{"compound": "Hf₃MoN₄", "space_group": "P6̄m2", "method": "PBE", "formation energy per atom [eV per atom]": -1.26}
{"compound": "RbO₃Cl", "space_group": "R3m", "method": "PBE+D3", "formation energy per atom [eV per atom]": -0.95, "experimental value": "formation enthalpy = -392.4 kJ/mol (298 K)"}